Within r2SCAN, Pd1 Pt3 Si2 Y2 (P3m1, No. 156) (at the lattice parameters of Y2Pt3PdGa2) is found to have an e-ph resistivity at room temperature (I ∥ ab) of 17.36 μΩ·cm, a phonon-limited electrical resistivity ρc at room temperature of 52.95 μΩ·cm, a total EPC strength λ of 0.447 and an electron mean free path at room temperature of 6.503 nm.
Within r2SCAN, Ti3RhAl3Sn2 (P-62m) (on the lattice of Sc3RhAl3Sn2) is found to have a theoretical energy band gap of 0.00 eV.
Within HSE06+D3(BJ), Nb1 Se1 Ta1 (P4/nmm, No. 129) is found to have a V/N of 17.1 Å³/atom.
Within LDA, Ag1 Cu1 Si1 (P-6m2, No. 187) is found to have a theoretical energy band gap of 0.00 eV.
Within r²SCAN+SOC, La2 O6 Sn1 Sr1 (R-3, No. 148) (-4.5% axial strain along [11-20] at fixed cross-section) is found to have a theoretical lowest direct bandgap of 5.012 eV.
Within r2SCAN, ZnSiN2 (I-42d) (at 4.5 GPa) is found to have a theoretical lowest direct bandgap of 3.960 eV.
Within r2SCAN, Hg4ZnSe2Te3 (Imm2) (+3% shear strain between [001] and [010]) is found to have an average nearest-neighbor distance of 2.704 Å, a shortest Te nearest-neighbour distance of 2.649 Å and a distance from tellurium to the furthest atom in its first coordination sphere of 2.837 Å.
Ti3TaN (Pm-3m) was studied in PBEsol, where its isotropic Poisson ratio (VRH) equals 0.286, its longitudinal wave speed cL in a polycrystal equals 6.324 km/s, its polycrystalline shear wave velocity equals 3.460 km/s and its θD from elastic constants equals 475.8 K.
Al4 La3 S12 Y1 (Pm, No. 6) was studied in vdW-DF2 (remark: doubtful: it includes the strain energy of another functional's geometry), where its enthalpy of formation equals -1.85 eV/atom.
Within r2SCAN, Ti6SeO5 (P-62m) (-2% biaxial strain in the (10-10) plane) is found to have a strain energy per atom of 12.63 meV per atom and an average in-plane stress (tensile positive) of -9.669 GPa.
Within r²SCAN-L, Zn5 Zr1 (Cmmm, No. 65) is found to have an enthalpy of formation of -0.17 eV/atom.
Within r2SCAN, Ag2 S4 Ti1 Zn1 (I-4, No. 82) is found to have a lowest q = 0 optical phonon frequency ν_opt (minus sign if imaginary) of 36.16 cm^-1.
Within HISS, Br1 In1 S1 (Pmn21, No. 31) is found to have a theoretical lowest direct bandgap of 3.186 eV.
Ir1 Li1 Te2 (P63/mmc, No. 194) was studied in r2SCAN, where its lowest q = 0 optical phonon frequency ν_opt (minus sign if imaginary) equals -64.07 cm^-1.
NbNi2In (Fm-3m) was studied in r2SCAN, where its V/N equals 14.5 Å³/atom.
Within PBEsol, CsClF6 (R-3m) (-1% uniaxial strain along [11-20]) is found to have a theoretical energy band gap of 3.33 eV.